Simulation summary

r²SCAN+rVV10 gives the reaction HCl(g) → Cl(surface) + 1/2 H2(g) on Si(111)(2×2) + 15.6 Cl/nm², adsorbed on the bare adatom–rest-atom surface (1.53 nm² cell) (remark: this method missed its lab check on metals; a rebuilt layer, which a real surface needn't reach) an average reaction energy from zero to this coverage of -1.09 eV.